First-principles data

## monoclinic ZrO2 in P21/c, C on O's site next to Ge on Zr's site, charge +1, spin 1/2, on the O site with 4 Zr at a mean 2.21 Å, about C1 symmetry, nucleus: Zr with 7 O at 2.02 to 2.33 Å, 3.24 Å from the atom with the most spin
PBEsol on HSE06 geometries results
remark: this charge is never the stable one
quadrupole coupling eQVzz/h of ⁹¹Zr: -37.8 MHz
net spin on the atom (in its Voronoi cell): 0.013 electrons

## hafnium zirconium oxide (HfZrO4) in Pc, No. 7, hafnium-site gallium adjacent to hafnium-site lanthanum (Ga_Hf–La_Hf), polar orthorhombic phase, Hf and Zr in alternate (001) planes, charge -1, spin 1/2, about C1 symmetry, nucleus: Zr with 7 O at 2.05 to 2.24 Å, 2.24 Å from the atom with the most spin
r2SCAN on HSE06 geometries results
remark: this charge is never the stable one
quadrupole coupling eQVzz/h of ⁹¹Zr: -18.4 MHz
net spin on the atom (in its Voronoi cell): -0.013 electrons